DFT results

Compound	System	Method	Remark	Defect level (+2/+1) above E$_{V}$ of a-In$_{2}$O$_{3}$ [eV]
Sn on In's site with added F near the interface of amorphous HfO2 on amorphous In2O3	3.0 Å into the amorphous In2O3 from interface 1	HSE06	one site in one model; a metastable level; the glass itself may hold the carrier; involves a charge at which the stack's own anions bond to each other; this method missed its lab check	1.37